compound & space group & theory & result & measured \\
\hline
TiTa4W3 & R3m & r2SCAN & density 16.25 g/cc; energy relative to competing phases 54 meV per atom; E$_{coh}$ 7.58 eV/atom; D(E$_{F}$) 0.99 per eV per atom & - \\
α-titanium aluminum carbide 312 & - & r2SCAN & density 4.25 g/cc; energy relative to competing phases -9 meV per atom; E$_{coh}$ 6.36 eV/atom; D(E$_{F}$) 0.28 per eV per atom & density = 4.25 g/cm³ (hexagonal) \\
rhombohedral Al$_{16}$YSb$_{15}$O$_{48}$ & No. 146 & optB86b-vdW & density 4.65 g/cc; energy relative to competing phases 46 meV per atom & - \\
triclinic Mo$_{7}$TiBa$_{24}$O$_{48}$ & No. 1 & r2SCAN & density 6.12 g/cc; energy relative to competing phases 25 meV per atom; E$_{coh}$ 5.67 eV/atom & - \\